## Ta4LiNaK2O12 [#38]
GGA-PBEsol results
remark: doubtful: the cell and its end members may not have kept one structure
mixing energy relative to KLiTa2O6 and KNaTa2O6 in the Pmm2 structure: 2.492 meV atom⁻¹